Calculated properties

Formula	Symmetry	System	Functional	Remark	E_form [eV]
O8 Ti3 W1	P2/m, no. 10	W_Ti[0] defect (site 1 of 2), 24-atom cell, chemical potentials of the pure elements	PET-MAD-S 1.6 (machine-learned potential)	doubtful: the cells may differ in a second way, such as a distortion that only some of them made, so their differences needn't come from the stated change	3.55
Al16 Ir7 Ti6	Fm-3m, no. 225	O_i[0] defect, 29-atom cell, chemical potentials of the pure elements	optB86b-vdW	doubtful: it includes the strain energy of another functional's geometry	-5.11
Mg15 Mn1	P-6m2, no. 187	V_Mg[0] defect (site 5 of 5), in the magnesium-rich limit, using a cell of 48 atoms	SevenNet-l3i5 (machine-learned potential)	-	0.75
Sr1 Te4 Y2	P2/m, no. 10	V_Sr[0] defect, 28-atom cell, chemical potentials of the pure elements	PBEsol	-	4.72
Al2 In3 N1 P4	Cm, no. 8	In_i[0] defect, 30-atom cell, chemical potentials of the pure elements	PET-OMat-S (machine-learned potential)	-	3.21
Ag1 Al7	P4/mmm, no. 123	V_Ag[0] defect, in the aluminum-rich limit, using a cell of 32 atoms	PET-OMat-S (machine-learned potential)	-	0.59
Hf1 Pt3 S3 Se5	Cm, no. 8	V_S[0] defect (site 3 of 3), 24-atom cell, chemical potentials of the pure elements	HSE06+D3(BJ)	doubtful: it includes the strain energy of another functional's geometry	2.38
Al3 Mn1 Si2 Zr3	P-62m, no. 189	Mn_Si[0] defect, 27-atom cell, chemical potentials of the pure elements	HSE06	doubtful: it includes the strain energy of another functional's geometry	4.06
Al4 In2 P5 Sb1	P3m1, no. 156	V_Al[0] defect (site 4 of 4), 36-atom cell, chemical potentials of the pure elements	r2SCAN	-	4.70
Cd1 Hg1 Se4 Zn2	Pm, no. 6	V_Se[0] defect (next to 2 Cd, 1 Hg and 1 Zn), 32-atom cell, chemical potentials of the pure elements	OFR2	doubtful: it includes the strain energy of another functional's geometry	1.61
Rb2Ti6O13 (rubidium hexatitanate)	C2/m, no. 12	V_O[0] defect (site 3 of 7), 42-atom cell, chemical potentials of the pure elements	SOGGA	doubtful: it includes the strain energy of another functional's geometry	5.76
Fe3 Ga1 Sn2	P6/mmm, no. 191	Ga_Sn[0] defect, 36-atom cell, chemical potentials of the pure elements	r2SCAN	-	-0.41